* non-crystalline Sb0.3Te0.24Se0.46: r2SCAN+rVV10 (remark: a learned potential made the glass) constant-volume specific heat (harmonic approximation, 100 K) 0.192 J g⁻¹ K⁻¹, constant-volume specific heat (harmonic approximation, 150 K) 0.216 J g⁻¹ K⁻¹, constant-volume specific heat (harmonic approximation, 200 K) 0.226 J g⁻¹ K⁻¹, constant-volume specific heat (harmonic approximation, 250 K) 0.231 J g⁻¹ K⁻¹, constant-volume specific heat (harmonic approximation, 300 K) 0.234 J g⁻¹ K⁻¹, constant-volume specific heat (harmonic approximation, 400 K) 0.237 J g⁻¹ K⁻¹
* non-crystalline Ti0.45Nb0.4Sc0.1Zr0.05O2.15: r2SCAN+rVV10 (remark: a learned potential made the glass) constant-volume specific heat (harmonic approximation, 500 K) 0.677 J g⁻¹ K⁻¹, constant-volume specific heat (harmonic approximation, 600 K) 0.702 J g⁻¹ K⁻¹
* amorphous Si90Zr10 oxynitride with 42% N: r2SCAN+rVV10 (remark: a learned potential made the glass) constant-volume specific heat (harmonic approximation, 100 K) 0.196 J g⁻¹ K⁻¹, constant-volume specific heat (harmonic approximation, 150 K) 0.335 J g⁻¹ K⁻¹, constant-volume specific heat (harmonic approximation, 200 K) 0.458 J g⁻¹ K⁻¹, constant-volume specific heat (harmonic approximation, 250 K) 0.563 J g⁻¹ K⁻¹, constant-volume specific heat (harmonic approximation, 300 K) 0.651 J g⁻¹ K⁻¹, constant-volume specific heat (harmonic approximation, 400 K) 0.784 J g⁻¹ K⁻¹
* non-crystalline Si0.53Al0.4Zr0.07O1.8: r2SCAN+rVV10 (remark: a learned potential made the glass) constant-volume specific heat (harmonic approximation, 100 K) 0.244 J g⁻¹ K⁻¹, constant-volume specific heat (harmonic approximation, 150 K) 0.395 J g⁻¹ K⁻¹, constant-volume specific heat (harmonic approximation, 200 K) 0.523 J g⁻¹ K⁻¹, constant-volume specific heat (harmonic approximation, 250 K) 0.628 J g⁻¹ K⁻¹, constant-volume specific heat (harmonic approximation, 300 K) 0.714 J g⁻¹ K⁻¹, constant-volume specific heat (harmonic approximation, 400 K) 0.841 J g⁻¹ K⁻¹
* non-crystalline In0.58Sn0.42Ox: r2SCAN+rVV10 (remark: a learned potential made the glass) constant-volume specific heat (harmonic approximation, 100 K) 0.160 J g⁻¹ K⁻¹, constant-volume specific heat (harmonic approximation, 150 K) 0.234 J g⁻¹ K⁻¹, constant-volume specific heat (harmonic approximation, 200 K) 0.292 J g⁻¹ K⁻¹, constant-volume specific heat (harmonic approximation, 250 K) 0.334 J g⁻¹ K⁻¹, constant-volume specific heat (harmonic approximation, 300 K) 0.365 J g⁻¹ K⁻¹, constant-volume specific heat (harmonic approximation, 400 K) 0.403 J g⁻¹ K⁻¹
* a-Fe0.68Ni0.1Mo0.04Si0.02B0.16: r2SCAN (remark: a learned potential made the glass) constant-volume specific heat (harmonic approximation, 100 K) 0.231 J g⁻¹ K⁻¹, constant-volume specific heat (harmonic approximation, 150 K) 0.325 J g⁻¹ K⁻¹, constant-volume specific heat (harmonic approximation, 200 K) 0.380 J g⁻¹ K⁻¹, constant-volume specific heat (harmonic approximation, 250 K) 0.414 J g⁻¹ K⁻¹, constant-volume specific heat (harmonic approximation, 300 K) 0.436 J g⁻¹ K⁻¹, constant-volume specific heat (harmonic approximation, 400 K) 0.461 J g⁻¹ K⁻¹
* non-crystalline Ta0.59Nb0.41O2.5: r2SCAN+rVV10 (remark: a learned potential made the glass) constant-volume specific heat (harmonic approximation, 500 K) 0.415 J g⁻¹ K⁻¹, constant-volume specific heat (harmonic approximation, 600 K) 0.430 J g⁻¹ K⁻¹
* amorphous As5Se68Te27: r2SCAN+rVV10 (remark: a learned potential made the glass) constant-volume specific heat (harmonic approximation, 500 K) 0.268 J g⁻¹ K⁻¹, constant-volume specific heat (harmonic approximation, 600 K) 0.269 J g⁻¹ K⁻¹
* amorphous Co70B15Fe10Zr5: r2SCAN (remark: a learned potential made the glass) constant-volume specific heat (harmonic approximation, 100 K) 0.227 J g⁻¹ K⁻¹, constant-volume specific heat (harmonic approximation, 150 K) 0.314 J g⁻¹ K⁻¹, constant-volume specific heat (harmonic approximation, 200 K) 0.364 J g⁻¹ K⁻¹, constant-volume specific heat (harmonic approximation, 250 K) 0.395 J g⁻¹ K⁻¹, constant-volume specific heat (harmonic approximation, 300 K) 0.414 J g⁻¹ K⁻¹, constant-volume specific heat (harmonic approximation, 400 K) 0.437 J g⁻¹ K⁻¹
* non-crystalline Ge0.29As0.3Se0.41: r2SCAN+rVV10 (remark: a learned potential made the glass) constant-volume specific heat (harmonic approximation, 500 K) 0.322 J g⁻¹ K⁻¹, constant-volume specific heat (harmonic approximation, 600 K) 0.324 J g⁻¹ K⁻¹
* amorphous Sb26Ge5Te69: r2SCAN+rVV10 (remark: a learned potential made the glass) constant-volume specific heat (harmonic approximation, 100 K) 0.172 J g⁻¹ K⁻¹, constant-volume specific heat (harmonic approximation, 150 K) 0.187 J g⁻¹ K⁻¹, constant-volume specific heat (harmonic approximation, 200 K) 0.193 J g⁻¹ K⁻¹, constant-volume specific heat (harmonic approximation, 250 K) 0.196 J g⁻¹ K⁻¹, constant-volume specific heat (harmonic approximation, 300 K) 0.198 J g⁻¹ K⁻¹, constant-volume specific heat (harmonic approximation, 400 K) 0.200 J g⁻¹ K⁻¹
* non-crystalline Co0.58Si0.18B0.24: r2SCAN (remark: a learned potential made the glass) constant-volume specific heat (harmonic approximation, 500 K) 0.551 J g⁻¹ K⁻¹, constant-volume specific heat (harmonic approximation, 600 K) 0.564 J g⁻¹ K⁻¹
* non-crystalline Al0.91Mg0.09O1.45: r2SCAN+rVV10 (remark: a learned potential made the glass) constant-volume specific heat (harmonic approximation, 500 K) 1.02 J g⁻¹ K⁻¹, constant-volume specific heat (harmonic approximation, 600 K) 1.08 J g⁻¹ K⁻¹
* non-crystalline Ge–Te–Se (20 at.% Ge, 30 at.% Te and 50 at.% Se): r2SCAN+rVV10 (remark: a learned potential made the glass) constant-volume specific heat (harmonic approximation, 100 K) 0.196 J g⁻¹ K⁻¹, constant-volume specific heat (harmonic approximation, 150 K) 0.229 J g⁻¹ K⁻¹, constant-volume specific heat (harmonic approximation, 200 K) 0.244 J g⁻¹ K⁻¹, constant-volume specific heat (harmonic approximation, 250 K) 0.253 J g⁻¹ K⁻¹, constant-volume specific heat (harmonic approximation, 300 K) 0.258 J g⁻¹ K⁻¹, constant-volume specific heat (harmonic approximation, 400 K) 0.263 J g⁻¹ K⁻¹
* a-Fe–Co–B (40 at.% Fe, 30 at.% Co and 30 at.% B): r2SCAN (remark: a learned potential made the glass) constant-volume specific heat (harmonic approximation, 100 K) 0.223 J g⁻¹ K⁻¹, constant-volume specific heat (harmonic approximation, 150 K) 0.330 J g⁻¹ K⁻¹, constant-volume specific heat (harmonic approximation, 200 K) 0.400 J g⁻¹ K⁻¹, constant-volume specific heat (harmonic approximation, 250 K) 0.446 J g⁻¹ K⁻¹, constant-volume specific heat (harmonic approximation, 300 K) 0.478 J g⁻¹ K⁻¹, constant-volume specific heat (harmonic approximation, 400 K) 0.515 J g⁻¹ K⁻¹
* non-crystalline lanthanum aluminum hafnium oxynitride (Al/(La+Al+Hf) = 0.4, Hf/(La+Al+Hf) = 0.1, N/(N+O) = 0.31): r2SCAN+rVV10 (remark: a learned potential made the glass) constant-volume specific heat (harmonic approximation, 100 K) 0.166 J g⁻¹ K⁻¹, constant-volume specific heat (harmonic approximation, 150 K) 0.241 J g⁻¹ K⁻¹, constant-volume specific heat (harmonic approximation, 200 K) 0.299 J g⁻¹ K⁻¹, constant-volume specific heat (harmonic approximation, 250 K) 0.342 J g⁻¹ K⁻¹, constant-volume specific heat (harmonic approximation, 300 K) 0.374 J g⁻¹ K⁻¹, constant-volume specific heat (harmonic approximation, 400 K) 0.415 J g⁻¹ K⁻¹
* non-crystalline Si-H (38 at.% H, balance Si, ρ = 1.868 g/cm³): r2SCAN+rVV10 (remark: a learned potential made the glass) constant-volume specific heat (harmonic approximation, 500 K) 1.09 J g⁻¹ K⁻¹, constant-volume specific heat (harmonic approximation, 600 K) 1.14 J g⁻¹ K⁻¹
* amorphous La59Al31Hf10 oxide: r2SCAN+rVV10 (remark: a learned potential made the glass) constant-volume specific heat (harmonic approximation, 500 K) 0.432 J g⁻¹ K⁻¹, constant-volume specific heat (harmonic approximation, 600 K) 0.445 J g⁻¹ K⁻¹
* non-crystalline Si0.66B0.19Ge0.15O1.9: r2SCAN+rVV10 (remark: a learned potential made the glass; the cells have voids) constant-volume specific heat (harmonic approximation, 100 K) 0.264 J g⁻¹ K⁻¹, constant-volume specific heat (harmonic approximation, 150 K) 0.400 J g⁻¹ K⁻¹, constant-volume specific heat (harmonic approximation, 200 K) 0.514 J g⁻¹ K⁻¹, constant-volume specific heat (harmonic approximation, 250 K) 0.611 J g⁻¹ K⁻¹, constant-volume specific heat (harmonic approximation, 300 K) 0.692 J g⁻¹ K⁻¹, constant-volume specific heat (harmonic approximation, 400 K) 0.819 J g⁻¹ K⁻¹
* amorphous Ge23Sb20S38Te19: r2SCAN+rVV10 (remark: a learned potential made the glass) constant-volume specific heat (harmonic approximation, 500 K) 0.314 J g⁻¹ K⁻¹, constant-volume specific heat (harmonic approximation, 600 K) 0.316 J g⁻¹ K⁻¹
* non-crystalline Si0.75C0.17O0.08 (ρ = 2.451 g/cm³): r2SCAN+rVV10 (remark: a learned potential made the glass) constant-volume specific heat (harmonic approximation, 100 K) 0.260 J g⁻¹ K⁻¹, constant-volume specific heat (harmonic approximation, 150 K) 0.432 J g⁻¹ K⁻¹, constant-volume specific heat (harmonic approximation, 200 K) 0.566 J g⁻¹ K⁻¹, constant-volume specific heat (harmonic approximation, 250 K) 0.666 J g⁻¹ K⁻¹, constant-volume specific heat (harmonic approximation, 300 K) 0.741 J g⁻¹ K⁻¹, constant-volume specific heat (harmonic approximation, 400 K) 0.838 J g⁻¹ K⁻¹
* non-crystalline Hf0.6Al0.16Zr0.16Ba0.08O1.84: r2SCAN+rVV10 (remark: a learned potential made the glass) constant-volume specific heat (harmonic approximation, 500 K) 0.379 J g⁻¹ K⁻¹, constant-volume specific heat (harmonic approximation, 600 K) 0.392 J g⁻¹ K⁻¹
* non-crystalline Zn0.69In0.24W0.07O1.26: r2SCAN+rVV10 (remark: a learned potential made the glass) constant-volume specific heat (harmonic approximation, 100 K) 0.205 J g⁻¹ K⁻¹, constant-volume specific heat (harmonic approximation, 150 K) 0.287 J g⁻¹ K⁻¹, constant-volume specific heat (harmonic approximation, 200 K) 0.349 J g⁻¹ K⁻¹, constant-volume specific heat (harmonic approximation, 250 K) 0.393 J g⁻¹ K⁻¹, constant-volume specific heat (harmonic approximation, 300 K) 0.425 J g⁻¹ K⁻¹, constant-volume specific heat (harmonic approximation, 400 K) 0.464 J g⁻¹ K⁻¹
* non-crystalline Ge0.13As0.35Se0.52: r2SCAN+rVV10 (remark: a learned potential made the glass) constant-volume specific heat (harmonic approximation, 500 K) 0.318 J g⁻¹ K⁻¹, constant-volume specific heat (harmonic approximation, 600 K) 0.320 J g⁻¹ K⁻¹
* non-crystalline Ge0.15Te0.18Se0.67: r2SCAN+rVV10 (remark: a learned potential made the glass) constant-volume specific heat (harmonic approximation, 500 K) 0.282 J g⁻¹ K⁻¹, constant-volume specific heat (harmonic approximation, 600 K) 0.284 J g⁻¹ K⁻¹
* amorphous Sn77Zn13W10 oxide: r2SCAN+rVV10 (remark: a learned potential made the glass) constant-volume specific heat (harmonic approximation, 100 K) 0.159 J g⁻¹ K⁻¹, constant-volume specific heat (harmonic approximation, 150 K) 0.235 J g⁻¹ K⁻¹, constant-volume specific heat (harmonic approximation, 200 K) 0.294 J g⁻¹ K⁻¹, constant-volume specific heat (harmonic approximation, 250 K) 0.339 J g⁻¹ K⁻¹, constant-volume specific heat (harmonic approximation, 300 K) 0.372 J g⁻¹ K⁻¹, constant-volume specific heat (harmonic approximation, 400 K) 0.415 J g⁻¹ K⁻¹
* a-W0.7Ti0.11Si0.19: r2SCAN (remark: a learned potential made the glass; some cells are partly ordered) constant-volume specific heat (harmonic approximation, 100 K) 0.109 J g⁻¹ K⁻¹, constant-volume specific heat (harmonic approximation, 150 K) 0.137 J g⁻¹ K⁻¹, constant-volume specific heat (harmonic approximation, 200 K) 0.152 J g⁻¹ K⁻¹, constant-volume specific heat (harmonic approximation, 250 K) 0.160 J g⁻¹ K⁻¹, constant-volume specific heat (harmonic approximation, 300 K) 0.165 J g⁻¹ K⁻¹, constant-volume specific heat (harmonic approximation, 400 K) 0.171 J g⁻¹ K⁻¹
* amorphous Si91Ba9 oxide: r2SCAN+rVV10 (remark: a learned potential made the glass) constant-volume specific heat (harmonic approximation, 500 K) 0.839 J g⁻¹ K⁻¹, constant-volume specific heat (harmonic approximation, 600 K) 0.893 J g⁻¹ K⁻¹
* amorphous Sn36In35Zr17Zn12 oxide: r2SCAN+rVV10 (remark: a learned potential made the glass) constant-volume specific heat (harmonic approximation, 500 K) 0.456 J g⁻¹ K⁻¹, constant-volume specific heat (harmonic approximation, 600 K) 0.470 J g⁻¹ K⁻¹
* non-crystalline Ga0.13Ge0.25Sb0.32Se0.3: r2SCAN+rVV10 (remark: a learned potential made the glass) constant-volume specific heat (harmonic approximation, 500 K) 0.273 J g⁻¹ K⁻¹, constant-volume specific heat (harmonic approximation, 600 K) 0.274 J g⁻¹ K⁻¹
* a-Ti0.51Hf0.26Nb0.18Al0.05: r2SCAN (remark: a learned potential made the glass; some cells are partly ordered) constant-volume specific heat (harmonic approximation, 500 K) 0.275 J g⁻¹ K⁻¹, constant-volume specific heat (harmonic approximation, 600 K) 0.277 J g⁻¹ K⁻¹
* non-crystalline Zr0.73Hf0.19Si0.08O2: r2SCAN+rVV10 (remark: a learned potential made the glass) constant-volume specific heat (harmonic approximation, 100 K) 0.161 J g⁻¹ K⁻¹, constant-volume specific heat (harmonic approximation, 150 K) 0.251 J g⁻¹ K⁻¹, constant-volume specific heat (harmonic approximation, 200 K) 0.322 J g⁻¹ K⁻¹, constant-volume specific heat (harmonic approximation, 250 K) 0.375 J g⁻¹ K⁻¹, constant-volume specific heat (harmonic approximation, 300 K) 0.414 J g⁻¹ K⁻¹, constant-volume specific heat (harmonic approximation, 400 K) 0.464 J g⁻¹ K⁻¹